Simulation summary

According to harmonic transition-state theory on r2SCAN+rVV10//rev-vdW-DF2, PF* + * → F* + P* on Si-terminated Mo3Si(110), with * a surface site (remark: the same calculation in rev-vdW-DF2 missed its lab check on barriers) has a log10 of the forward rate constant in s⁻¹ at 200 °C of 12.3, a log10 of the forward rate constant in s⁻¹ at 300 °C of 12.4, a log10 of the forward rate constant in s⁻¹ at 400 °C of 12.4 and a log10(k_rev/s⁻¹) at 300 °C, per site at unit coverages of -0.3. At the harmonic transition-state theory on RPBE//rev-vdW-DF2 level, *SiH3I → *SiH3 + *I on C54-TiSi2(111) (Si-terminated) (remark: a pose with a barely broken bond is lower; it probably has a faster way to split; the reactant is unbound in this method, so this means little) shows a log10 of the forward rate constant in s⁻¹ at 200 °C of 7.9, a log10 of the forward rate constant in s⁻¹ at 300 °C of 8.6 and a log10 of the forward rate constant in s⁻¹ at 400 °C of 9.2. At the harmonic transition-state theory on RPBE//rev-vdW-DF2 level, CH3CH(CH3)OH(ads) → CH3CH(CH3)O(ads) + H(ads) on Rh(111) at a CO precoverage of 9.9 nm⁻² (cell cross-section 1.01 nm^2) (remark: may be too fast, as any rise to the separated fragments isn't counted; the reactant is unbound in this method, so this means little) shows a log10 of the forward rate constant in s⁻¹ at 200 °C of -3.9, a log10 of the forward rate constant in s⁻¹ at 300 °C of -1.0 and a log10 of the forward rate constant in s⁻¹ at 400 °C of 1.0. At the harmonic transition-state theory on RPBE//rev-vdW-DF2 level, Ru–ligand bond scission in Ru(CH3C(CH2)CH3)Cl3* giving RuCl3* + CH3C(CH2)CH3* over Al-terminated RuAl(100) (remark: only an estimate, as no saddle converged) shows a log10 of the forward rate constant in s⁻¹ at 200 °C of 7.4, a log10 of the forward rate constant in s⁻¹ at 300 °C of 8.8 and a log10 of the forward rate constant in s⁻¹ at 400 °C of 9.8. According to harmonic transition-state theory on RPBE//rev-vdW-DF2, the reaction RuCl2(CO)2* → RuCl(CO)2* + Cl* on Ru/Si-terminated CsCl-type RuSi(110) (remark: the saddle has no imaginary mode on a rigid slab) has a log10 of the forward rate constant in s⁻¹ at 200 °C of 7.2, a log10 of the forward rate constant in s⁻¹ at 300 °C of 8.3, a log10 of the forward rate constant in s⁻¹ at 400 °C of 9.0 and a log10(k_rev/s⁻¹) at 300 °C, per site at unit coverages of 6.7. According to harmonic transition-state theory on RPBE//rev-vdW-DF2, the dissociation of adsorbed 1,3-cyclohexadiene into adsorbed cyclo[CH2CHCHCHCHCH] and adsorbed H on Ni(111) (chd: 1,3-cyclohexadiene) has a log10 of the forward rate constant in s⁻¹ at 200 °C of 10.8, a log10 of the forward rate constant in s⁻¹ at 300 °C of 11.2, a log10 of the forward rate constant in s⁻¹ at 400 °C of 11.4, a log10(k_rev/s⁻¹) at 300 °C, per site at unit coverages of 7.3 and a log10 of the reaction probability per incident gas molecule at 300 °C of -5.5. At the harmonic transition-state theory on rev-vdW-DF2 level, the Si2H6* + Cl* -> SiH3SiH2* + HCl* step on the Si-terminated TaSi2(10-12) slab (remark: this method missed its lab check on barriers; an adsorbate has partly split; a lower path, on which other bonds change too, may exist) shows a base-10 logarithm of the per-site forward rate constant in s⁻¹ at 200 °C and unit coverages of -7.0, a base-10 logarithm of the per-site forward rate constant in s⁻¹ at 300 °C and unit coverages of -3.2 and a base-10 logarithm of the per-site forward rate constant in s⁻¹ at 400 °C and unit coverages of -0.5. According to harmonic transition-state theory on RPBE//rev-vdW-DF2, decomposition of adsorbed MoO(OH)I2 to adsorbed MoOI2 and adsorbed OH on the Mo(110) surface (remark: further bonds break past the saddle) has a log10 of the forward rate constant in s⁻¹ at 200 °C of 8.9, a log10 of the forward rate constant in s⁻¹ at 300 °C of 9.6, a log10 of the forward rate constant in s⁻¹ at 400 °C of 10.0 and a log10(k_rev/s⁻¹) at 300 °C, per site at unit coverages of 7.0. At the harmonic transition-state theory on r2SCAN+rVV10//rev-vdW-DF2 level, the decomposition of surface-bound CH3C(O)CHC(CH2)O to surface-bound CH2C(O)CHC(CH2)O and hydrogen adatom on Ru(10-15) (remark: the same calculation in rev-vdW-DF2 missed its lab check on barriers) shows a log10 of the forward rate constant in s⁻¹ at 200 °C of 11.3, a log10 of the forward rate constant in s⁻¹ at 300 °C of 11.5, a log10 of the forward rate constant in s⁻¹ at 400 °C of 11.6 and a log10(k_rev/s⁻¹) at 300 °C, per site at unit coverages of 4.6. At the harmonic transition-state theory on optB88-vdW//rev-vdW-DF2 level, Al(CH3)2Br* ⟶ Al(CH3)2* + Br* at the Al-terminated (110) facet of γ-phase TiAl (remark: the same calculation in rev-vdW-DF2 missed its lab check on barriers) shows a log10 of the forward rate constant in s⁻¹ at 200 °C of 11.0, a log10 of the forward rate constant in s⁻¹ at 300 °C of 11.4, a log10 of the forward rate constant in s⁻¹ at 400 °C of 11.5 and a log10 of the reaction probability per incident gas molecule at 300 °C of 0.0. At the harmonic transition-state theory on rev-vdW-DF2 level, the reaction SiHCH2CHCH2* → CH2CHCH2* + SiH* on Si-terminated NiSi2(111) (remark: this method missed its lab check on barriers; no saddle, as the path falls straight to the products) shows a log10 of the forward rate constant in s⁻¹ at 200 °C of 7.2, a log10 of the forward rate constant in s⁻¹ at 300 °C of 8.5, a log10 of the forward rate constant in s⁻¹ at 400 °C of 9.3 and a log10(k_rev/s⁻¹) at 300 °C, per site at unit coverages of 11.4. According to harmonic transition-state theory on RPBE//rev-vdW-DF2, the reaction COH* → CO* + H* on Al/Sc-terminated Al3Sc(111) has a log10 of the forward rate constant in s⁻¹ at 200 °C of 8.5, a log10 of the forward rate constant in s⁻¹ at 300 °C of 9.3, a log10 of the forward rate constant in s⁻¹ at 400 °C of 9.9 and a log10(k_rev/s⁻¹) at 300 °C, per site at unit coverages of -3.6. At the harmonic transition-state theory on rev-vdW-DF2 level, the reaction CH3NH* → CH3N* + H* on Co/Si-terminated CoSi2(110) (remark: this method missed its lab check on barriers) shows a log10 of the forward rate constant in s⁻¹ at 200 °C of 3.6, a log10 of the forward rate constant in s⁻¹ at 300 °C of 5.3, a log10 of the forward rate constant in s⁻¹ at 400 °C of 6.5 and a log10(k_rev/s⁻¹) at 300 °C, per site at unit coverages of 4.3. At the harmonic transition-state theory on r2SCAN+rVV10//rev-vdW-DF2 level, the decomposition of surface-bound CH3CH2CH to surface-bound CH3CH2C and hydrogen adatom on Ir(211) (remark: the same calculation in rev-vdW-DF2 missed its lab check on barriers) shows a log10 of the forward rate constant in s⁻¹ at 200 °C of 11.8, a log10 of the forward rate constant in s⁻¹ at 300 °C of 12.0, a log10 of the forward rate constant in s⁻¹ at 400 °C of 12.2 and a log10(k_rev/s⁻¹) at 300 °C, per site at unit coverages of 5.1. At the harmonic transition-state theory on rev-vdW-DF2 level, the reaction cyclo[C(CH2CH3)CH2CH2CH2CH]* → cyclo[C(CH2CH3)CH2CH2CHCH]* + H* on Ni/Si-terminated NiSi(111) (remark: this method missed its lab check on barriers) shows a log10 of the forward rate constant in s⁻¹ at 200 °C of 1.9, a log10 of the forward rate constant in s⁻¹ at 300 °C of 3.9, a log10 of the forward rate constant in s⁻¹ at 400 °C of 5.3, a log10(k_rev/s⁻¹) at 300 °C, per site at unit coverages of -2.3 and a log10 of the reaction probability per incident gas molecule at 300 °C of -1.0. According to harmonic transition-state theory on RPBE//rev-vdW-DF2, the formation of NH2* and HI* from NH3* and I* on the silicon-terminated TiSi(210) surface (indexed with b < c < a) (remark: a lower minimum lies just before the saddle) has a base-10 logarithm of the per-site forward rate constant in s⁻¹ at 200 °C and unit coverages of -2.8, a base-10 logarithm of the per-site forward rate constant in s⁻¹ at 300 °C and unit coverages of -0.1 and a base-10 logarithm of the per-site forward rate constant in s⁻¹ at 400 °C and unit coverages of 1.9. According to harmonic transition-state theory on optB88-vdW//rev-vdW-DF2, decomposition of adsorbed CH3CCH to adsorbed CH3C and adsorbed CH on Al/Ni-terminated NiAl(110) (remark: the same calculation in rev-vdW-DF2 missed its lab check on barriers) has a log10 of the forward rate constant in s⁻¹ at 200 °C of -3.0, a log10 of the forward rate constant in s⁻¹ at 300 °C of -0.2, a log10 of the forward rate constant in s⁻¹ at 400 °C of 1.8, a log10(k_rev/s⁻¹) at 300 °C, per site at unit coverages of 5.0 and a log10 of the reaction probability per incident gas molecule at 300 °C of -1.0. According to harmonic transition-state theory on optB88-vdW//rev-vdW-DF2, the surface reaction Mo(NH2)Br2(ads) → Mo(HBr)(NH)Br(ads) on Mo/N-terminated β-Mo2N(001) (remark: the same calculation in rev-vdW-DF2 missed its lab check on barriers; only an estimate, as no saddle converged) has a log10 of the forward rate constant in s⁻¹ at 200 °C of -7.8, a log10 of the forward rate constant in s⁻¹ at 300 °C of -4.1 and a log10 of the forward rate constant in s⁻¹ at 400 °C of -1.4. At the harmonic transition-state theory on RPBE//rev-vdW-DF2 level, the elementary step AlH(CH3)2Cl* + Rh(CO)2* → Rh(CH3)(CO)2* + AlH(CH3)Cl* on Al/Rh-terminated RhAl(110) (remark: a bond is so stretched that an adsorbate may be little more than its pieces; the barrier may be far too high, as the path may not begin at the reactant's lowest pose) shows a base-10 logarithm of the per-site forward rate constant in s⁻¹ at 200 °C and unit coverages of -2.1, a base-10 logarithm of the per-site forward rate constant in s⁻¹ at 300 °C and unit coverages of 0.4 and a base-10 logarithm of the per-site forward rate constant in s⁻¹ at 400 °C and unit coverages of 2.2. According to harmonic transition-state theory on optB88-vdW//rev-vdW-DF2, the formation of RhCl2* and SiCl4* from RhCl3* and SiCl3* on the Si-terminated (011) facet of MnP-type RhSi (b < a < c setting) (remark: the same calculation in rev-vdW-DF2 missed its lab check on barriers; further bonds break past the saddle) has a base-10 logarithm of the per-site forward rate constant in s⁻¹ at 200 °C and unit coverages of 1.8, a base-10 logarithm of the per-site forward rate constant in s⁻¹ at 300 °C and unit coverages of 3.7, a base-10 logarithm of the per-site forward rate constant in s⁻¹ at 400 °C and unit coverages of 5.1 and a log10(k_rev/s⁻¹) at 300 °C, per site at unit coverages of 7.9. According to harmonic transition-state theory on rev-vdW-DF2, the reaction HCN* → CH* + N* on Si-terminated IrSi(011) (axes b < a < c) (remark: this method missed its lab check on barriers; a much lower path may exist) has a log10 of the forward rate constant in s⁻¹ at 200 °C of -11.3, a log10 of the forward rate constant in s⁻¹ at 300 °C of -7.1, a log10 of the forward rate constant in s⁻¹ at 400 °C of -4.1, a log10(k_rev/s⁻¹) at 300 °C, per site at unit coverages of 5.8 and a log10 of the reaction probability per incident gas molecule at 300 °C of -13.2. According to harmonic transition-state theory on r2SCAN+rVV10//rev-vdW-DF2, the reaction CH3C(O)CHO* + O* → CH3C(O)CO* + OH* on Cu(111) (remark: the same calculation in rev-vdW-DF2 missed its lab check on barriers) has a base-10 logarithm of the per-site forward rate constant in s⁻¹ at 200 °C and unit coverages of 1.4, a base-10 logarithm of the per-site forward rate constant in s⁻¹ at 300 °C and unit coverages of 3.6, a base-10 logarithm of the per-site forward rate constant in s⁻¹ at 400 °C and unit coverages of 5.2 and a log10(k_rev/s⁻¹) at 300 °C, per site at unit coverages of 2.8. At the harmonic transition-state theory on RPBE//rev-vdW-DF2 level, surface decomposition of MoF3* to MoF2* + F* on the Si termination of tetragonal-phase MoSi2(112) (remark: further bonds break past the saddle) shows a log10 of the forward rate constant in s⁻¹ at 200 °C of 12.8, a log10 of the forward rate constant in s⁻¹ at 300 °C of 12.8 and a log10 of the forward rate constant in s⁻¹ at 400 °C of 12.8. At the harmonic transition-state theory on rev-vdW-DF2 level, the formation of H* and Si* from SiH* on a CoSi(100) slab whose termination exposes both Co and Si atoms (remark: this method missed its lab check on barriers) shows a log10 of the forward rate constant in s⁻¹ at 200 °C of 12.9, a log10 of the forward rate constant in s⁻¹ at 300 °C of 12.9, a log10 of the forward rate constant in s⁻¹ at 400 °C of 13.0 and a log10(k_rev/s⁻¹) at 300 °C, per site at unit coverages of 12.9. At the harmonic transition-state theory on optB88-vdW//rev-vdW-DF2 level, scission of CH3CH2CHCH* into CH3CHCHCH* and H* on the (011) face of PtSi terminated by Si (axes b < a < c) (remark: the same calculation in rev-vdW-DF2 missed its lab check on barriers) shows a log10 of the forward rate constant in s⁻¹ at 200 °C of 5.6, a log10 of the forward rate constant in s⁻¹ at 300 °C of 6.7, a log10 of the forward rate constant in s⁻¹ at 400 °C of 7.6 and a log10(k_rev/s⁻¹) at 300 °C, per site at unit coverages of 1.5. At the harmonic transition-state theory on RPBE//rev-vdW-DF2 level, TiNBr2* dissociation into TiBr2* and N* on the N/Ti-terminated TiN(100) surface shows a log10 of the forward rate constant in s⁻¹ at 200 °C of -18.9, a log10 of the forward rate constant in s⁻¹ at 300 °C of -13.4, a log10 of the forward rate constant in s⁻¹ at 400 °C of -9.5 and a log10(k_rev/s⁻¹) at 300 °C, per site at unit coverages of 11.4.